Calculated properties

## VNbO5 (Cm, No. 8)
r2SCAN results
minimum first-shell coordination distance d_min of Nb: 1.772 Å
first-shell Nb bond distance (max.): 1.950 Å

## NbTaP2 (Pc, No. 7)
PBEsol results
minimum first-shell coordination distance d_min of Nb: 2.513 Å
first-shell Nb bond distance (max.): 2.525 Å

## TaNbO5 (Pm)
PBE results
minimum first-shell coordination distance d_min of Nb: 1.875 Å
first-shell Nb bond distance (max.): 2.282 Å